r2SCAN+rVV10 gives a surface Mo atom (bonded to 10 Mo, and to S of the adsorbate; level with the adsorbate-free surface's top heavy atom) beside reacted SF4 (split into S (on Mo) and 4 × F (on Mo)) on Mo(110) (clean surface) (coverage 0.89 × 10¹⁴ cm⁻²) (remark: other products may be lower) a shortest Mo–Mo bond of 2.61 angstrom, a length of the longest molybdenum–molybdenum bond of 3.35 angstrom and a r(Mo_surf–S_ads) of 2.38 angstrom.